DFT results

DFT-r2SCAN predicts that La12LiO24Sn2V (R3) has a formation energy of -3.2 eV per atom.
DFT-r2SCAN predicts that a (20-21)-oriented wurtzite magnesium telluride surface (remark: may be polar) has a surface energy of 0.5 J/m².
r2SCAN+rVV10 predicts that BrCuS5Zn5 (Pmc2_1) has a magnetic moment of 0.0 μB per atom.
DFT-HSE06 predicts that B3C3Y (Pm-3n) has a calculated least direct gap of 2.25 eV and a calculated band gap with spin-orbit coupling of 1.01 eV.
DFT-r2SCAN predicts that C12Sc3V11 (R-3) has a bulk modulus of 218 GPa.
DFT-r2SCAN predicts that the (0001) surface of Mg5Ni2ZnSb2Te4 (R3m) (remark: on the first side of (0001), next to Ni and Zn) has an energy of H2's fragments side by side in r2SCAN of -0.71 eV.
DFT-r2SCAN gives AgAu11In4Pd20Ti4 (P2/m) a Young's modulus of 124 GPa.
DFT-r2SCAN predicts that WMnCo2 (Fm-3m) has a volume of 13 Å³ per atom.
r2SCAN+rVV10 gives the (11-20) surface of COS (R3m) an ionization energy of 7.4 eV.
DFT-r2SCAN predicts that CrTi23O48 (P1) (remark: the magnetic order is undecided) has a magnetic moment of 0.0 μB per atom.
r2SCAN+rVV10 predicts that MnCr2O5 (Cmcm) has a volume of 10 Å³ per atom.
r2SCAN+rVV10 predicts that the (10-10) surface of Ni3In (P63/mmc) has a work function of 4.5 eV.
r2SCAN+rVV10 gives LiInSiTe4 (P2221) a calculated least direct gap of 1.76 eV.
DFT-r2SCAN gives the (001) facet of keatite (silicon(IV) oxide) a surface energy of 2.1 J/m². Experimentally, SiO2 (phase not stated) has a mean surface energy of 0.287 J/m² (surface free energy in vacuo).
DFT-r2SCAN gives Mn2SiB2 (Cmmm) a volume of 9 Å³ per atom.
DFT-r2SCAN gives CMgNTa (P4/mmm) a magnetic moment of 0.0 μB per atom.